ZnSiAsP (space group I2_12_12_1, orthorhombic) / DFT (r2SCAN) / heat of formation -0.3 eV/atom
Sr2BiVO6 (space group Cmc2_1, orthorhombic) / DFT (r2SCAN) / average volume per atom 17 Å^3/atom
NiGeO3(0001) slab (space group R-3, rhombohedral) / DFT (r2SCAN) / VBM depth below vacuum 5.3 eV
Y5Al2O2 (space group Imma, orthorhombic) / DFT-PBEsol / ρ 4.42 g/cm^3 / energy relative to the most stable decomposition products 122 meV atom⁻¹ / N(E_F) 0.50 per eV per atom
PbTi2O6 (space group C2/m) / DFT (r2SCAN) (remark: no self-trapped carrier was found) / stabilization energy due to electron self-trapping 0.00 eV
Sc3NiGe2(101) slab (space group Pnma, orthorhombic) / DFT (r2SCAN) (remark: on (101), O next to Sc, H to Ge and Sc) / r2SCAN E_act for H2O_ads dissociation 0.17 eV / E_FS(H2O dissociation, adjacent fragments, r²SCAN) -2.65 eV / r2SCAN TS energy for H2O dissociation relative to the gas-phase molecule and clean surface -1.034 eV
Li2Mg2Ag5 (space group P-1) / DFT (r2SCAN) / shear modulus μ 24 GPa / Young's modulus E 64 GPa
stibioclaudetite (SbAsO3) / hybrid DFT (HSE06) / calculated energy gap 4.5 eV
HfNbCu (space group P4/nmm, tetragonal) / DFT (r2SCAN) / bulk modulus B 145 GPa
Sr2MnSi2O7 melilite(201) slab / DFT (r2SCAN) / specific surface energy 1.1 J/m2
LuNbSi (space group P4/nmm, tetragonal) / DFT (r2SCAN) / average volume per atom 20 Å^3/atom
W3I7(010) slab (space group C2/c, monoclinic) / DFT (r2SCAN) / specific surface energy 0.0 J/m2
SbSeS5 (space group P1, triclinic) / r2SCAN+rVV10 / shear modulus μ 5 GPa / Young's modulus E 12 GPa
monoclinic gallium(III) sulfide(201) slab / r2SCAN+rVV10 / specific surface energy 0.6 J/m2
chalcopyrite lithium indium diselenide(110) slab / RPBE (remark: relaxed again to a volume 10% larger than its try's) / RPBE-calculated carbon adsorption energy ΔE_C* 5.07 eV
YCuSb2(112) slab (space group P4/nmm, tetragonal) / DFT (r2SCAN) / specific surface energy 0.8 J/m2
MgTi4N5 (space group Immm, orthorhombic) / DFT (r2SCAN) / elongation of the Wulff polyhedron 1.02 / flatness of the Wulff polyhedron 1 / area-averaged γ of the equilibrium crystal shape (ECS) 1.406 J/m2 / ΔE_f (5 nm particle) -1.677 eV/atom / Wulff shape sphericity Ψ 0.81
La2Pt2In (space group P4/mbm, tetragonal) / DFT (r2SCAN) / ρ 10.49 g/cm^3 / energy relative to the most stable decomposition products 10 meV atom⁻¹ / cohesive energy (E_coh) 5.49 eV/atom / N(E_F) 0.64 per eV per atom
Sr2Pb(AsO4)2(10-11) slab (space group R-3m, rhombohedral) / DFT-PBEsol / specific surface energy 0.5 J/m2
calcite-type TiBO3 (space group R-3c) / r2SCAN+rVV10 / bulk modulus B 197 GPa
ErNbN2 (space group P63/mmc) / DFT (r2SCAN) / heat of formation -1.7 eV/atom
Co4ZnGa11 (space group P2/m, monoclinic) / r2SCAN+rVV10 / shear modulus μ 69 GPa / Young's modulus E 174 GPa
Ca2SeS (space group R-3m) / derived from HSE06, and from the study of doping limits (r2SCAN+rVV10, against HSE06's band edges) / Fermi energy range ΔE_F between the two doping limits 4.93 eV
Y2AgS (space group Cmcm, orthorhombic) / DFT (r2SCAN) / shear modulus μ 32 GPa / Young's modulus E 85 GPa